* Pt1 S1 Se3 Sn1, ultrathin sheet: GGA-PBEsol ΔE$_{mix}$ vs. isostructural 2D Pt$_{2}$SSe$_{3}$ and 2D Sn$_{2}$SSe$_{3}$ -11.38 meV per atom
* As1 I1 Rh1 (P3m1, trigonal): PBE+D3(BJ) unit-cell edge length a 3.777 Å, cell parameter along the c axis 5.324 Å, ρ 7.694 g/cm^3, average nearest-neighbour interatomic distance 2.547 Å, average layer-to-layer distance 5.324 Å
* GeSi3C3Sn (P3m1), (11-20) surface, 8.3 Å film: GGA-PBE electron affinity χ 4.2 eV
* Nb1 S2, ultrathin sheet: GGA-PBEsol WF 5.4 eV
* (010) C1 Li1 surface (Immm, orthorhombic), 12.0 Å film: GGA-PBEsol VBM depth below vacuum 6.2 eV
* (0001) ilmenite-type ZnTiO$_{3}$ surface, 4.6 Å film: HSEsol electron affinity χ 2.4 eV
* As1 B1 (P-6m2, hexagonal), ultrathin sheet, 1 layer: rev-vdW-DF2 VBM depth below vacuum 5.1 eV
* Ge4 Pb2 Si1 Sn1 (I-4, tetragonal): PET-OMAD-S (machine-learned potential) V/N 28 A^3/atom
* (111) Cu3Au-type Pt$_{3}$Mn surface, 9.1 Å film: GGA-PBE WF 5.2 eV
* As1 P1 Sn2 (P4/mmm, tetragonal): GGA-PBE transverse sound velocity v$_{t}$ of the polycrystalline aggregate 2.413 km/s, elastic Debye temperature θ$_{D}$ 280.5 K
* Sn3SSe5, neutral Se vacancy (site 2 of 5) in a sheet, 27-atom cell: HSEsol calculated width of the largest electronic gap close to E$_{F}$ 1.259 eV, calculated HOMO-LUMO gap 0.252 eV
* Ge3Si (P-1), neutral Ge interstitial, 32-atom cell, Ge-rich: GGA-PBE (remark: doubtful: it includes the strain energy of another functional's geometry) formation energy E$_{f}$ 4.3 eV